| formula | method | result |
|---|---|---|
| a (11-21) grain boundary in Ru with S in hole 1 and S in hole 2 and S for its roomy atom and S for its tight atom | PET-MAD (a learned potential) | average segregation energy per defect -1.01 eV; grain boundary energy -2.41 J/m2; volume expansion per unit boundary area 2.85 angstrom |
| Σ17(410) grain boundary in Cu with a vacancy at the loose site | r²SCAN (our DFT code, on a learned potential's structure, mesh ang: 32) | average segregation energy per defect 0.0839 eV; grain boundary energy 1.77 J/m2 |
| a Σ17(530) grain boundary in W, second form, with B in hole 1 and C in hole 2 | PET-MAD (a learned potential, grain ang: 18, relaxed ang: 13) | average segregation energy per defect -3.41 eV; grain boundary energy -1.18 J/m2; volume expansion per unit boundary area 0.483 angstrom |
| S-doped Cu Σ13(320) GB (S_i at site 1 + S_Cu at the tight site) | PET-MAD (a learned potential) | average segregation energy per defect -0.642 eV; volume expansion per unit boundary area 1.63 angstrom |
| Σ11(332) grain boundary in Mo with O in hole 2 and O in hole 3 and O for its roomy atom | r²SCAN (our DFT code, relaxing) | average segregation energy per defect -2.00 eV; volume expansion per unit boundary area 1.24 angstrom; specific GB resistivity γ 1.483 fΩ m² |
| second variant of the Σ19(116) boundary in iridium with the atom at the small-volume site removed | PET-MAD (a learned potential) | average segregation energy per defect -1.32 eV; grain boundary energy 1.73 J/m2; volume expansion per unit boundary area 0.279 angstrom |
| Σ3(112) grain boundary in Mo with C at interstitial site 1 and substitutional O at the tight site | PET-MAD (a learned potential) | average segregation energy per defect -1.20 eV; volume expansion per unit boundary area 1.62 angstrom |
| (10-11) GB in Ru with interstitial C at site 2 and O substituting for Ru at the compressed site | PET-MAD (a learned potential) | average segregation energy per defect -0.843 eV; volume expansion per unit boundary area 1.31 angstrom |
| a Σ3(111) grain boundary in Cu with B in hole 1 and B for its tight atom | r²SCAN (our DFT code, relaxing) | average segregation energy per defect -0.515 eV; grain boundary energy -2.97 J/m2; volume expansion per unit boundary area 2.30 angstrom; specific GB resistivity γ 0.6182 fΩ m² |
| a Σ13(510) grain boundary in Co, second form, with B in hole 1 and S in hole 2 | PET-OMATPES (a learned potential) | average segregation energy per defect -1.78 eV; grain boundary energy -0.243 J/m2; volume expansion per unit boundary area 0.613 angstrom |
| Σ19(331) GB of Co decorated with F in interstice 1 | PET-OMATPES (a learned potential) | average segregation energy per defect -2.54 eV; grain boundary energy -1.64 J/m2; volume expansion per unit boundary area 0.905 angstrom |
| Σ5 (210) boundary in iridium containing a substitutional chlorine impurity at the expanded site | PET-MAD (a learned potential) | average segregation energy per defect -1.86 eV; volume expansion per unit boundary area 1.61 angstrom |
| a Σ3(112) grain boundary in W with C in hole 1, in a 2-fold cell | LDA (VASP, on a learned potential's structure) | average segregation energy per defect -1.73 eV |
| Σ3(111) molybdenum grain boundary modeled in a 3-fold supercell with an interstitial carbon impurity at site 1 | PET-MAD (a learned potential, grain ang: 18, relaxed ang: 13) | average segregation energy per defect -1.57 eV; grain boundary energy 1.31 J/m2; volume expansion per unit boundary area 0.267 angstrom |
| S-doped Mo Σ13(510) GB (S_i at site 1 + S_Mo at the tight site) | PET-MAD (a learned potential) | average segregation energy per defect -2.13 eV; volume expansion per unit boundary area 1.01 angstrom |
| a (10-11) grain boundary in Ru with C in hole 1 | PET-MAD (a learned potential, grain ang: 20, relaxed ang: 14) | average segregation energy per defect -0.457 eV; grain boundary energy -0.158 J/m2; volume expansion per unit boundary area 0.438 angstrom |
| co-doped Mo Σ13(320) GB (O_Mo at the open site, S_Mo at the tight site) | PET-MAD (a learned potential) | average segregation energy per defect -1.78 eV; grain boundary energy 0.0959 J/m2; volume expansion per unit boundary area 0.904 angstrom |
| Ru (11-24) grain boundary with co-segregated S (interstitial position 1) and B (interstitial position 2) | PET-MAD (a learned potential) | average segregation energy per defect -2.10 eV; grain boundary energy -0.384 J/m2; volume expansion per unit boundary area 0.648 angstrom |
| O-decorated Ru (10-12) grain boundary (interstitial sites 1 and 2 occupied) | PET-MAD (a learned potential) | average segregation energy per defect -1.40 eV; grain boundary energy -1.88 J/m2; volume expansion per unit boundary area 1.22 angstrom |
| (11-23) grain boundary in Ru with a vacancy at the loose site in a 2-fold supercell | PET-MAD (a learned potential) | average segregation energy per defect -0.976 eV; grain boundary energy 2.00 J/m2; volume expansion per unit boundary area 0.336 angstrom |
| Σ11(113) grain boundary in Co with N at interstitial site 1 (2-fold supercell) | r²SCAN (VASP) | average segregation energy per defect -0.577 eV; grain boundary energy 0.111 J/m2 |
| Σ27(115) cobalt grain boundary with hydrogen segregated to interstitial positions 1 and 3 and silicon to the tight substitutional position | r²SCAN (VASP) | average segregation energy per defect -0.199 eV; grain boundary energy 0.559 J/m2 |
| Rh Σ11(113) grain boundary with P substituted at the tight site | PET-MAD (a learned potential) | average segregation energy per defect -1.10 eV; grain boundary energy -1.04 J/m2; volume expansion per unit boundary area 1.13 angstrom |
| Σ19(116) GB of Cu with C_i (site 1) + C_i (site 3) + C_Cu (loose site) in a 2× cell | LDA (VASP, on a learned potential's structure) | average segregation energy per defect -0.852 eV |
| Σ11(113) Cu GB with O inserted interstitially at position 1 | PET-MAD (a learned potential, grain ang: 20, relaxed ang: 14) | average segregation energy per defect -0.486 eV; grain boundary energy -0.389 J/m2; volume expansion per unit boundary area 0.657 angstrom |
| a (10-11) grain boundary in Ru with C in hole 1 and S for its roomy atom, in a 2-fold cell | PET-MAD (a learned potential) | average segregation energy per defect -0.213 eV; volume expansion per unit boundary area 0.821 angstrom |
| Σ9(114) W grain boundary with the atom at the expanded site removed | r2SCAN | average segregation energy per defect -3.42 eV; grain boundary energy 2.65 J/m2; volume expansion per unit boundary area 0.343 angstrom; specific GB resistivity γ 1.287 fΩ m² |
| Σ11(113) CSL boundary in Cu decorated with B in interstice 1 and H in interstice 2 | PET-MAD (a learned potential) | average segregation energy per defect -0.373 eV; grain boundary energy -0.785 J/m2; volume expansion per unit boundary area 0.692 angstrom |
| a Σ17(223) grain boundary in Ir with C in hole 1 | PET-MAD (a learned potential) | average segregation energy per defect -1.03 eV; grain boundary energy 0.645 J/m2; volume expansion per unit boundary area 0.420 angstrom |
| a Σ27(115) grain boundary in Rh with H in hole 2 and P for its tight atom | PET-MAD (a learned potential, grain ang: 16, relaxed ang: 12) | average segregation energy per defect -0.477 eV; volume expansion per unit boundary area 1.05 angstrom |
| Σ11(113) grain boundary in Ir with H in hole 2 and F for its roomy atom and B for its tight atom, in a 2-fold cell | PET-MAD (a learned potential) | average segregation energy per defect -0.62 eV; grain boundary energy -0.761 J/m2; volume expansion per unit boundary area 1.33 angstrom |
| a Σ5(210) grain boundary in Rh with F in hole 1 and F in hole 2 | PET-MAD (a learned potential) | average segregation energy per defect -2.06 eV; grain boundary energy -2.71 J/m2; volume expansion per unit boundary area 1.49 angstrom |